DFT results

N diffusion along the Σ11 symmetric tilt grain boundary of fcc Ag with boundary plane (113) and tilt axis [11̄0]; DFT (r2SCAN) (remark: this method missed its lab check); migration activation energy Em of the N interstitial along [11̄0]: 0.71 eV; migration activation energy Em of the N interstitial along [332̄]: 0.87 eV
N diffusion along the Σ11 (332)[1-10] symmetric tilt grain boundary in bcc Ta; DFT (r2SCAN) (remark: this method missed its lab check); migration activation energy Em of the N interstitial along [11̄0]: 2.29 eV; migration activation energy Em of the N interstitial along [113̄]: 2.11 eV
N diffusion along the coincidence interface of Rh(111) with N-terminated TiN(111), 16:13 coincidence cell, rotation angle 13.9°, TiN strained by -0.4% and -0.4%; DFT (r2SCAN) (remark: this method missed its lab check; an idealized interface); migration activation energy Em of the N interstitial along [1̄01]: 1.13 eV; migration activation energy Em of the N interstitial along [12̄1]: 1.13 eV
N interface diffusion at the Ir(111) ∥ TaN(0001) CSL interface (WC-type TaN, Ta termination), 16:13 coincidence cell, rotation angle 13.9°, TaN strained by 2.7% and 2.7%; RPBE (remark: the same calculation in r2SCAN missed its lab check; an idealized interface); migration activation energy Em of the N interstitial along [1̄01]: 1.64 eV; migration activation energy Em of the N interstitial along [12̄1]: 1.64 eV